PBEsol run on Cu diffusion along the coincidence interface of Ru(0001) with N-terminated wurtzite AlN(000-1), 4:3 supercell match, relative rotation 30°, with the strain (0.5% and 0.5%) applied to AlN (remark: the same calculation in r2SCAN missed its lab check; an idealized interface) finished: relative stability of substitutional Cu (energy above the lowest-energy Cu state there) = 0.00 eV, ΔE(Cu_Ru–V_Ru) vs. the lowest-energy Cu configuration there = 0.96 eV
r2SCAN run on Cu diffusion along the Si-terminated 3C-SiC(111)/Rh(111) coincidence interface, 4:3 supercell match, relative rotation 30°, with the strain (0.7% and 0.7%) applied to SiC (remark: this method missed its lab check; an idealized interface) finished: relative stability of substitutional Cu (energy above the lowest-energy Cu state there) = 0.00 eV, ΔE(Cu_Rh–V_Rh) vs. the lowest-energy Cu configuration there = 1.52 eV
RPBE run on intergranular copper diffusion along the Σ3(111)[1-10] symmetrical tilt boundary in fcc rhodium (remark: the same calculation in r2SCAN missed its lab check) finished: relative stability of substitutional Cu (energy above the lowest-energy Cu state there) = 0.00 eV, ΔE(Cu_Rh–V_Rh) vs. the lowest-energy Cu configuration there = 1.51 eV